DFT results

At the DFT (PBEsol) level, HfZrGeSiO8 in I-4 (remark: doubtful: it includes the strain energy of another functional's geometry) shows a ΔH_mix relative to Zr2GeSiO8 (I-4) and Hf2GeSiO8 (I-4) of -0.816 meV/atom.